Calculated properties

With r²SCAN with independent particles and HSE06's gap, at long wavelengths, we obtain for monoclinic B$_4$P$_4$N$_4$Se$_3$ (Cm) a long-wave birefringence by independent particles of 0.080 and a long-wave refractive index by independent particles of 2.06.
With r²SCAN with independent particles and HSE06's gap, at long wavelengths, we obtain for CsF3 (I4/mcm) a long-wave birefringence by independent particles of 0.433 and a long-wave refractive index by independent particles of 1.70.